First-principles data

We ran r2SCAN with hybrid band edges on the amorphous Hf0.6Al0.4O1.8/4H-SiC heterojunction (remark: a learned potential made the glass; this method failed a lab check: barrier for electrons) and found that its electron barrier is 1.15 eV.

We ran r2SCAN+rVV10 with HSE06 band edges on hexagonal C(0001) on top of SnSe2(0001) (remark: this method failed a lab check: a barrier's change between two metals on one substrate) and found that its electron barrier is 0.206 eV and its hole barrier is 1.06 eV.

When Pm-3m ThTe(110) on P63/mmc CuScO2(11-20) is calculated with r2SCAN+rVV10 with HSE06 band edges (remark: this method failed a lab check: a barrier's change between two metals on one substrate), the electron barrier is 0.640 eV and the hole barrier is 3.01 eV.

We ran r2SCAN+rVV10 with HSE06 band edges on ScAs(100) on top of BaO(100) (remark: this method failed a lab check: a barrier's change between two metals on one substrate) and found that its electron barrier is 0.0153 eV and its hole barrier is 3.21 eV.

When NbAs2(001) on top of ZnO(10-10) is calculated with r2SCAN+rVV10 with HSE06 band edges (remark: this method failed a lab check: a barrier's change between two metals on one substrate), the electron barrier is -0.102 eV and the hole barrier is 2.62 eV.

When Cu(001) on bixbyite-type Y2O3(110) is calculated with r2SCAN+rVV10 with HSE06 band edges, the electron barrier is 2.28 eV.

We ran r2SCAN+rVV10 with HSE06 band edges on Au(111) on top of ZnSiAs2(110), fit 2 (remark: this method failed a lab check: a barrier's change between two metals on one substrate) and found that its electron barrier is 1.09 eV and its hole barrier is 0.601 eV.

When Fd-3m ScNi2(100) on P3121 GeO2(10-11) is calculated with r2SCAN+rVV10 with HSE06 band edges (remark: this method failed a lab check: a barrier's change between two metals on one substrate), the electron barrier is 0.463 eV and the hole barrier is 4.97 eV.